DFT results

r2SCAN run on In3Pd [Cmcm] (remark: doubtful: two programs disagree under PBEsol) finished: b = 14.18 Å